First-principles data

junction between GaAs₀.₆₂₅P₀.₁₈₇₅Sb₀.₁₈₇₅ and Ge on a (110) Ge substrate
functional: HSE06 with spin–orbit coupling
valence band offset Ev(first layer) − Ev(second layer): -0.386 eV
calculated band gap of the first layer: 1.22 eV
calculated band gap of the second layer: 0.716 eV

junction between β-Ga₂O₃ and β-AlGaO₃ on a (010) β-Ga₂O₃ substrate
functional: a dielectric-dependent hybrid with spin–orbit coupling
remark: this method failed a lab check: barrier for holes
valence band offset Ev(first layer) − Ev(second layer): 0.0169 eV

junction between Ge and In₀.₆₂₅Al₀.₂₅Ga₀.₁₂₅P on a (110) Ge substrate
functional: HSE06 with spin–orbit coupling
valence band offset Ev(first layer) − Ev(second layer): 1.11 eV
calculated band gap of the first layer: 0.716 eV
calculated band gap of the second layer: 2.09 eV

junction between Sn₀.₀₆₂₅Ge₀.₉₃₇₅ and GaAs on a (110) Ge substrate
functional: HSE06 with spin–orbit coupling
valence band offset Ev(first layer) − Ev(second layer): 0.728 eV
calculated band gap of the first layer: 0.482 eV
calculated band gap of the second layer: 1.31 eV